First-principles data

At the HSE06 level, Sr3MgPtO6 (01-12) (R-3c) (O termination above Sr, from the bulk band edges) shows an electron affinity (EA) of 1.01 eV.
At the HSE06 level, double perovskite Ca2CrSbO6 (001) (Ca2O2 termination above 2 O, from the bulk band edges) shows an electron affinity (EA) of 1.07 eV.
According to HSE06, ordered Sb2Se0.75S2.25 (011) (P-1) (2 S termination above Se, from the bulk band edges) has an electron affinity (EA) of 4.55 eV.
According to HSE06, LaYV2O8 (101) (I-4m2) (La termination above 2 O, from the bulk band edges) has an electron affinity (EA) of 1.40 eV.
According to r2SCAN+rVV10, BiAs3S6 (001) (P2_1/m) (S termination above As, S and As, from the bulk band edges) has an electron affinity (EA) of 4.48 eV.
According to r²SCAN, Hg2ZnS3 (100) (Cmc2_1) (HgS termination above ZnS, from the bulk band edges) has an electron affinity (EA) of 5.24 eV.
According to HSE06, Ba3TiS5 (110) (I4/mcm) (half a plane of Ba2S2 termination above Ba, from the bulk band edges) has an electron affinity (EA) of 2.70 eV.
According to HSE06, ordered Hg0.5Cd0.5S (110) (Pna2_1) (CdS termination above HgS, from the bulk band edges) has an electron affinity (EA) of 4.96 eV.
According to r2SCAN+rVV10, BaLaAgS3 (130) (Cmcm) (Ag termination above BaS, from the bulk band edges) has an electron affinity (EA) of 2.45 eV.
At the r2SCAN+rVV10 level, Rb2S5 (010) (P2_12_12_1) (half a plane of Rb2S2 termination above S, S, S, RbS, RbS, S, S, S and Rb2S2, from the bulk band edges) shows an electron affinity (EA) of 2.60 eV.
According to r²SCAN, Ba2MgB2S6 (100) (C2/m) (S termination above Ba, from the bulk band edges) has an electron affinity (EA) of 2.51 eV.
According to HSE06, the (001) surface of MgCdZn2O4 (I-42m) (ending in half a plane of Zn over 2 O, from the bulk band edges) has an electron affinity (EA) of 3.95 eV.
At the HSE06 level, the (10-10) surface of hexagonal InGaO3 (P63/mmc) (ending in GaO2 over In2O2, from the bulk band edges) shows an electron affinity (EA) of 4.02 eV.
At the r²SCAN level, CaNbF6 (11-1) (C2/m) (F termination above CaNbF4, from the bulk band edges) shows an electron affinity (EA) of 3.91 eV.
At the HSE06 level, a (100) slab of zircon (ZrSiO4) (O termination above ZrSiO2, from the bulk band edges) shows an electron affinity (EA) of 2.52 eV.
At the r²SCAN level, B-type Sc2O3 (20-1) (O termination above O and 2 Sc, from the bulk band edges) shows an electron affinity (EA) of 3.18 eV.